SrMg5Si2 (Immm)
functional: r2SCAN
formation energy from the elements: -0.22 eV atom⁻¹

Au2Cd3In (P3m1), start: r²SCAN
functional: G0W0@r2SCAN
hot-electron lifetime at 2 eV (G0W0): 13.6 fs
inelastic mean free path of electrons at 2 eV from one-shot GW: 14.8 nm
G0W0 hole lifetime at 2 eV: 9.8 fs
hole λ_inel (2 eV, G₀W₀): 9.5 nm
inelastic mean free path of electrons at 5 eV from one-shot GW: 2.6 nm